DFT results

RhAl (CsCl prototype), Σ5 (310)[001] symmetric tilt GB, P on Rh site, one impurity atom per 0.84 nm² / RPBE (remark: not checked against measurements; the solute relaxes over 1 Å off that site) / segregation energy from a substitutional site in bulk RhAl (negative if bound) (most stable site) -2.21 eV